Within r2SCAN+rVV10, P42/nmc-phase ZrO2 with 6.25% Al and 3.12% Si cation substitution, compensated by vacancies on 1.56% of the O sites (stress-free, one quasi-random Zr29Al2SiO63 cell) (remark: the tetragonal cell is distorted, and is tetragonal only on average; the cell is held, and may deform if free) is found to have a mean Born charge of aluminum of 3.12 e, a mean Born charge of zirconium of 5.36 e, a mean Born charge of silicon of 3.89 e and a mean Born charge of oxygen of -2.63 e.

Within HSE06 ΔSCF on r2SCAN+rVV10 geometries, a Ti atom (bonded to 4 I, and to O of the surface) of intact adsorbed TiI4 on α-cristobalite SiO2 (101) with silanol number αOH = 4.9 nm⁻² (single silanols) (coverage 0.61 per nm²) (remark: its lab check passed, but had no case like this; its calibration, in a metal, may not carry over; less sure for a transition metal in a compound) is found to have a Ti 2p3/2 binding energy (referenced to the vacuum level of the adsorbate-free surface, calibrated to one measured line) of 462.61 eV.